Calculated properties

Q: What does r²SCAN+rVV10 give for (001)-oriented polar orthorhombic Hf0.5Zr0.5O2 (space group Pca2_1) between short-circuited tantalum-terminated TaN(111) electrodes (10 cation planes thick, ordered alloy, rock-salt TaN strained to fit the film, abrupt single-domain model, polarization counted from cubic fluorite, at the interface that the polarization points toward) (remark: not checked against measurements; an electrode reconstructed)?
A: The areal density of contacts between hafnium in the film and tantalum in the electrode is 15.1 per nm², the shortest Hf(film)–Ta(electrode) distance is 2.92 angstrom and the average Hf(film)–Ta(electrode) contact distance is 3.36 angstrom.